First-principles data

Task: estimate the GGA-PBEsol result for Cr3 Ru4 V1 in #229 (remark: doubtful: the cell and its end members may not have kept one structure).
Answer: mixing enthalpy with respect to Pm-3m VRu and Pm-3m CrRu -14.82 meV atom⁻¹